## CoNi2Cu (P4/mmm)
GGA-PBEsol results
ρel-ph (T = 300 K, lowest-resistivity direction): 2.65 micro-ohm cm
mean spin polarisation of the phonon-limited current: 88 %
magnitude of the mean phonon-limited current spin polarization: 88 %
maximum spin polarization of the phonon-limited current over all directions: 89 %